r2SCAN meta-GGA gives an In atom (bonded to 5 O; 3.50 Å from the defect) at interstitial H (charge -1; as H on metal; nearest metals Ga at 1.5 Å, Zn at 2.3 Å, Ga at 2.5 Å, Ga at 2.9 Å and Zn at 3.0 Å) in amorphous InGaZnO4 (remark: such values missed their lab check, which had only other elements; a learned potential made the glass; the structure isn't a minimum in HSE06; usually not the lowest form at this charge) a quadrupole coupling C_Q of ¹¹⁵In of 206 MHz and a field-gradient asymmetry η of 0.57.